compound; symmetry; system; method; remark; result
L12 Fe3Pt; Pm-3m; Ti substituting for Fe, 1 in 24; r²SCAN; doubtful; "density of states within about 0.4 eV of the Fermi energy 0.816 states/eV per atom; spin polarization near the Fermi level -69.82 %; total magnetic moment per cell 67.41 μB; highest spin magnetic moment among all atomic sites 2.996 μB"
(100)-oriented SnGaAu2La surface; P4/nmm; 9.1 Å thick layer; MS1; -; WF 4.02 eV
Co2PtSi2; -; (100) film, about 13 Å thick (on the ordered crystal's own axes), with Ru for the outermost Co; PBEsol; -; "mean NN distance 2.360 Å; vertical height h between the lowest and highest atoms 11.90 Å; nearest-neighbor distance between a substituted site and the rest of the film 2.353 Å"
(110)-oriented Au3Pd2La3 surface; Cmcm; 7.7 Å thick layer; HISS; -; calculated band gap E_g 0.00 eV
Pd3Pt5; R-3m; -; WC; -; density of states within about 0.4 eV of the Fermi energy 1.612 states/eV per atom
ordered Ba0.25Ca0.75Se; P4/mmm; -; PBEsol; -; "C13 16.95 GPa; C33 110.0 GPa; C44 21.66 GPa; VRH Poisson's ratio 0.245; longitudinal sound velocity v_l (polycrystalline) 4.517 km s⁻¹; S-wave velocity of the polycrystalline material 2.626 km s⁻¹"
FeYB; P4/nmm; point defect Vac_Y×, supercell size: 24 atoms; PBEsol; -; "density of states within about 0.4 eV of the Fermi energy 0.962 states/eV per atom; spin polarization near the Fermi level -20.89 %; total magnetic moment per cell 4.727 μB; highest spin magnetic moment among all atomic sites 0.754 μB"
(11-20)-oriented Cu2NiCo surface; P3m1; 5.0 Å thick layer; r²SCAN; -; WF 4.34 eV